With vdW-DF-cx, we obtain for MgHg2SSe2 [No. 156] a D(E) averaged from about 0.2 eV below to about 0.2 eV above E_F of 0.338 states/eV per atom.
Calculations on Ni4Co2AuIn3 [Pm] (+1.5% biaxial strain in the (001) plane) with vdW-DF-cx yield a D(E) averaged from about 0.2 eV below to about 0.2 eV above E_F of 1.149 states/eV per atom, a spin polarization ratio near the Fermi energy of -54.60 % and a largest single-site spin moment (m_max) of 1.792 Bohr magnetons.
With optB88-vdW, we obtain for Ir2AgCu3Al2 [R3m] (-1% biaxial strain in the (0001) plane) a D(E) averaged from about 0.2 eV below to about 0.2 eV above E_F of 0.432 states/eV per atom.
Calculations on AgPtAu6 [I4/mmm] (+0.75% biaxial strain in the (110) plane) with PBEsol (remark: doubtful) yield a D(E) averaged from about 0.2 eV below to about 0.2 eV above E_F of 0.311 states/eV per atom and a strain-induced change in total energy of 0.792 meV atom⁻¹.
Calculations on RuTi2O6 [P312] (+0.75% biaxial strain in the (0001) plane) with PBEsol yield a D(E) averaged from about 0.2 eV below to about 0.2 eV above E_F of 0.404 states/eV per atom, a spin polarization ratio near the Fermi energy of -53.04 %, a largest single-site spin moment (m_max) of 1.190 Bohr magnetons, a strain-induced change in total energy of 1.086 meV atom⁻¹ and a mean biaxial stress (tension positive) of 2.506 GPa.
With PBEsol, we obtain for Ca2IrO4 [I4/mmm] a D(E) averaged from about 0.2 eV below to about 0.2 eV above E_F of 0.505 states/eV per atom.
With v2-sregTM, we obtain for Ti5Si [No. 155] (under 2.5 GPa) a D(E) averaged from about 0.2 eV below to about 0.2 eV above E_F of 0.878 states/eV per atom.
With r2SCAN, we obtain for SnSb3 [No. 166] (-1% [11-20] uniaxial strain) a D(E) averaged from about 0.2 eV below to about 0.2 eV above E_F of 0.287 states/eV per atom, a strain-induced change in total energy of 0.599 meV atom⁻¹ and an applied uniaxial stress (σ > 0 for tension) of -0.647 GPa.
With r2SCAN, we obtain for Mo6SnGa [No. 123] a D(E) averaged from about 0.2 eV below to about 0.2 eV above E_F of 0.811 states/eV per atom, a G_H of 54.30 GPa, a Hill Young's modulus E_H of 150.9 GPa, an elastic tensor component C11 of 370.8 GPa, an elastic tensor component C12 of 103.1 GPa and an elastic tensor component C13 of 209.6 GPa.
Calculations on Ta3VCo2 [No. 42] with r²SCAN+rVV10 yield a D(E) averaged from about 0.2 eV below to about 0.2 eV above E_F of 0.877 states/eV per atom.
With AM05, we obtain for PbZnTe2 [R-3m] (at 1 GPa) a D(E) averaged from about 0.2 eV below to about 0.2 eV above E_F of 0.204 states/eV per atom and a mean carrier speed at the Fermi energy of 5.639 10⁵ m/s.
Calculations on CsTlTaCl6 [No. 156] with PBEsol yield a D(E) averaged from about 0.2 eV below to about 0.2 eV above E_F of 0.995 states/eV per atom.
With HSE06, we obtain for GaAlNBi [Pmn21] a D(E) averaged from about 0.2 eV below to about 0.2 eV above E_F of 0.253 states/eV per atom.
With mTASK, we obtain for Hf2Sn [No. 194] a D(E) averaged from about 0.2 eV below to about 0.2 eV above E_F of 0.340 states/eV per atom.
Calculations on NbVRu3Si2 [No. 160] ((0001) biaxial strain, ε = +2%) with PBEsol yield a D(E) averaged from about 0.2 eV below to about 0.2 eV above E_F of 0.116 states/eV per atom, a strain-induced change in total energy of 14.33 meV atom⁻¹ and a mean biaxial stress (tension positive) of 7.892 GPa.
With r2SCAN, we obtain for Zr2Ni3 [No. 64] a D(E) averaged from about 0.2 eV below to about 0.2 eV above E_F of 1.036 states/eV per atom, a G_H of 46.77 GPa, a Hill Young's modulus E_H of 128.0 GPa, a Hill-averaged Poisson ratio of 0.368, a speed of sound (longitudinal, polycrystalline) of 5.352 km/s and a S-wave velocity of the polycrystalline material of 2.442 km/s.
With HSE06, we obtain for YCuSi [No. 194] a D(E) averaged from about 0.2 eV below to about 0.2 eV above E_F of 0.231 states/eV per atom, a G_H of 68.09 GPa, a Hill Young's modulus E_H of 165.6 GPa, an elastic tensor component C11 of 216.8 GPa, an elastic tensor component C12 of 52.43 GPa and an elastic tensor component C13 of 58.95 GPa.
Calculations on Zr3Rh3Al2Ga [No. 38] with WC yield a D(E) averaged from about 0.2 eV below to about 0.2 eV above E_F of 0.643 states/eV per atom.
With PBEsol, we obtain for Nd2MnIr4As3 [No. 115] (remark: doubtful) a D(E) averaged from about 0.2 eV below to about 0.2 eV above E_F of 1.435 states/eV per atom and a spin polarization ratio near the Fermi energy of 61.40 %.
With HSE06, we obtain for BaSr4Ca [No. 38] a D(E) averaged from about 0.2 eV below to about 0.2 eV above E_F of 1.076 states/eV per atom.
Calculations on CsCl-type yttrium antimonide with LDA yield a D(E) averaged from about 0.2 eV below to about 0.2 eV above E_F of 0.881 states/eV per atom.
With r²SCAN-L, we obtain for LuAl2Ga6 [P6/mmm] (remark: doubtful: the k-mesh, or the interpolation on it, may be too coarse) a D(E) averaged from about 0.2 eV below to about 0.2 eV above E_F of 0.378 states/eV per atom.
Calculations on Ti3Ru2Mg3 [P-62m] with r2SCAN yield a D(E) averaged from about 0.2 eV below to about 0.2 eV above E_F of 0.814 states/eV per atom.
With HSE06, we obtain for MgRuGa [No. 38] a D(E) averaged from about 0.2 eV below to about 0.2 eV above E_F of 0.269 states/eV per atom.
Calculations on LaPdPtGe2 [No. 119] (at the lattice parameters of CaPdPtGe2) with r2SCAN yield a D(E) averaged from about 0.2 eV below to about 0.2 eV above E_F of 0.579 states/eV per atom.
With TASK, we obtain for Hf2NbAl [No. 63] (-2% [001] uniaxial strain) a D(E) averaged from about 0.2 eV below to about 0.2 eV above E_F of 0.697 states/eV per atom.
With LDA, we obtain for ZrNiSi3 [No. 65] (under 6 GPa) a D(E) averaged from about 0.2 eV below to about 0.2 eV above E_F of 0.205 states/eV per atom.
With optB88-vdW, we obtain for Cu7Cd [No. 225] a D(E) averaged from about 0.2 eV below to about 0.2 eV above E_F of 0.317 states/eV per atom.
With HSE06, we obtain for BaNiCu2 [R3m] a D(E) averaged from about 0.2 eV below to about 0.2 eV above E_F of 0.376 states/eV per atom and a mean carrier speed at the Fermi energy of 6.941 10⁵ m/s.
With rev-vdW-DF2, we obtain for Hf3Pd2Sn3 [P-62m] a D(E) averaged from about 0.2 eV below to about 0.2 eV above E_F of 0.541 states/eV per atom.
Calculations on BaNiGe2 [Cmcm] with PBEsol yield a D(E) averaged from about 0.2 eV below to about 0.2 eV above E_F of 0.648 states/eV per atom, a G_H of 37.10 GPa, a Hill Young's modulus E_H of 95.17 GPa, a Hill-averaged Poisson ratio of 0.282, a speed of sound (longitudinal, polycrystalline) of 4.257 km/s and a S-wave velocity of the polycrystalline material of 2.344 km/s.
Calculations on VPt5 [No. 123] with r2SCAN yield a D(E) averaged from about 0.2 eV below to about 0.2 eV above E_F of 1.115 states/eV per atom.